| Crystal | Space group | System | Method | Remark | Result |
|---|---|---|---|---|---|
| rutile (titania) | - | Ir at the Ti position (IrTi), μ_tot(q = 0) = 1 μB, μ_tot(q = -1) = 0 μB | DD-r2SCAN | depends on the cell's size; the host also self-traps holes; such values missed their lab check | photon energy of vertical emission on hole capture at charge -1, if radiative 1.30 eV; Franck-Condon photoionization energy for hole release from charge 0 2.58 eV |
| interstitial oxygen near the interface between amorphous Al2O3 and the underlying amorphous SiO2 | - | distance to interface 2 = 0.9 Å, in a-Al2O3, CN(Al) = 4 at q = +2, CN(Al) = 4 at q = -2 | HISS | one site in one model; the defect moves or rebonds away from this site; the same calculation in HSE06 missed its lab check | 0/-2 trap level above the valence band edge of amorphous Al2O3 2.03 eV |
| TMS-functionalized α-cristobalite SiO2(101) with 2.4 O-TMS and 2.4 OH per nm² | - | F atom (in a molecule with no bond to the surface; bonded to Cl; accepting an H bond from O; one of 2 alike) of intact adsorbed ClF3, surface coverage 0.61 nm⁻² | PBEsol ΔSCF on r2SCAN+rVV10 geometries | not checked against measurements; one of several forms of this termination; at best metastable, as a reacted form is lower | core-level F 1s binding-energy shift relative to F bonded to Cl in gaseous ClF3, F-Cl 1.71 Å -2.23 eV |
| c-boron nitride | - | C–C defect pair (CB–CB), ground-state configuration in each charge state | HSE06 | not checked against measurements | lowest eigenvalue of the elastic dipole tensor in charge state +1, with the Fermi level at the VBM (positive for lattice expansion) -8.1 eV; middle of the three eigenvalues of the elastic dipole P, charge state q = +1, Fermi level pinned at the VBM, P > 0 for expansion -7.7 eV; P_1 in the +1 charge state for E_F = E_v (elastic dipole principal values ordered P_1 ≥ P_2 ≥ P_3, positive for dilatation of the crystal) 14.6 eV |
| non-crystalline In–Ga–Zn oxide with [In]:[Ga]:[Zn] = 3:2:1 | - | O atom (bonded to 3 Ga at 1.84 to 2.00 Å), non-defective cell, melt-quench realization 3 | r2SCAN | such values missed their lab check; a learned potential made the glass | ¹⁷O quadrupole coupling constant (C_Q) 5.52 MHz; η_Q 0.34 |
| HfSiO4 | I41/amd | Si on Hf's site next to Si on Hf's site, charge -1, spin 1/2, about C1 symmetry, nucleus: O with 2 Si at 1.68 to 1.79 Å and 1 Hf at 2.27 Å, 1.79 Å from the atom with the most spin | HSE06 | this charge is never the stable one | ¹⁷O HFC principal value A_ii (lowest in magnitude) -24.8 MHz; principal component of A(¹⁷O) with the second-largest magnitude -25.0 MHz; ¹⁷O A-tensor eigenvalue of largest magnitude -50.8 MHz; core contribution to the ¹⁷O Fermi contact term 6.36 MHz |
| amorphous oxide of In and Zn in the atomic ratio 1:1 | - | O atom (neighbours Zn at 2.06 Å (which has 4 O), Zn at 2.17 Å (5 O), In at 2.22 Å (6 O), In at 2.29 Å (6 O), In at 2.29 Å (6 O)), non-defective cell, melt-quench realization 6 | r2SCAN ΔSCF | not checked against measurements; a learned potential made the glass | ΔE_B(O 1s) with respect to the pristine-film O average -0.17 eV |
| reaction AlH(CH3)2* → AlH(CH3)* + CH3* on Al/Ni-terminated NiAl(110) precovered with 5.3 CH3 per nm² | - | supercell area of 0.94 nm² | r2SCAN+rVV10//rev-vdW-DF2 | the same calculation in rev-vdW-DF2 missed its lab check on clean surfaces' barriers | transition-state energy relative to the adsorbed reactant 0.58 eV; reverse activation energy relative to the separately adsorbed products 0.38 eV; transition-state energy relative to the gas-phase reactant -1.69 eV; E_TS(covered) − E_TS(clean), both relative to the gas phase 0.09 eV |